Calculated properties

When interstitial F at the coincidence interface of Si-terminated CoSi2(111) with N-terminated wurtzite AlN(000-1) (Γ = 1/1.10 atoms/nm², 9:13 interface supercell, twisted by 13.9°, AlN lattice strained 0.7% and 0.7%) is calculated with RPBE (remark: not checked against measurements; an idealized interface, with no sites tried inside the AlN), the segregation energy from its most stable form, which pushes one Co off its site into an interstice, in bulk CoSi2 (negative if bound) (most stable site) is -1.72 eV.